First-principles data

crystal & case & method & remark & result \\
\hline
a-HfO$_{2}$-coated a-In$_{2}$O$_{3}$ & In atom (bonded to 5 O at 2.11 to 2.34 Å; 2.8 Å from the defect's centre; 3.4 Å into the amorphous In2O3 from the interface) at an O vacancy with 2 N in place of 2 O beside it (charge +5; spin moment 1 μB; 0.7 Å into the amorphous In2O3 from the interface) in a stack & PBEsol ΔSCF on HSE06 geometries & atoms' shifts narrowly missed their lab check; one small model of the interface; the mean of any spin-split line; includes a wider rearrangement of the stack; an unsure alignment; atoms move off their sites; the defect has rebonded away from its first site & core-level In 3d binding-energy shift (relative to the mean line inside the amorphous In2O3 without the defect) 0.59 eV \\
amorphous In-Zn mixed oxide with a molar In-to-Zn ratio of 2:1 & In atom (with a share of the trapped electrons; neighbours O at 2.12, 2.15, 2.28 and 2.56 Å; nearest metal In at 2.97 Å; 4.5 Å from the defect) at interstitial H (charge -1; as a hydroxyl; nearest metals Zn at 2.5 Å, Zn at 2.6 Å, In at 2.7 Å, In at 2.8 Å and In at 2.9 Å) & HSE06 ΔSCF on r²SCAN geometries & not checked against measurements; a learned potential made the glass; metals trap two of the electrons, and in HSE06 such forms are almost never as stable as charge +1; includes a lasting rearrangement of the glass; without the cell's charged background, about 0.2 eV higher per unit of positive charge & core-level In 3d binding-energy shift (relative to its element's mean in the defect-free film) 0.14 eV \\
amorphous-phase In$_{2}$O$_{3}$ & In atom (with a share of the trapped electrons; neighbours O at 2.16, 2.16, 2.26, 2.37 and 2.58 Å; nearest metal In at 2.86 Å; 3.84 Å from the defect) at interstitial H (charge -1; as a hydroxyl; nearest metals In at 2.4 Å, In at 2.5 Å, In at 2.7 Å, In at 2.9 Å and In at 2.9 Å) & r²SCAN ΔSCF & not checked against measurements; a learned potential made the glass; it may ionize in a larger cell; metals trap two of the electrons, and in HSE06 such forms are almost never as stable as charge +1; includes a lasting rearrangement of the glass; without the cell's charged background, about 0.2 eV higher per unit of positive charge & core-level In 3d binding-energy shift (relative to its element's mean in the defect-free film) -0.38 eV \\
a-InGaZnO (In:Ga:Zn = 3:2:1) & In atom (with a share of the trapped electrons; neighbours O at 2.15, 2.21 and 2.22 Å; nearest metal Ga at 2.69 Å; 3.52 Å from the defect) at interstitial H (charge -1; as a hydroxyl; nearest metals Ga at 2.6 Å, Ga at 2.6 Å, In at 2.6 Å, Ga at 2.6 Å and In at 2.7 Å) & HSE06 ΔSCF on r²SCAN geometries & not checked against measurements; a learned potential made the glass; it may ionize in a larger cell; metals trap two of the electrons, and in HSE06 such forms are almost never as stable as charge +1; without the cell's charged background, about 0.2 eV higher per unit of positive charge & core-level In 3d binding-energy shift (relative to its element's mean in the defect-free film) -0.41 eV \\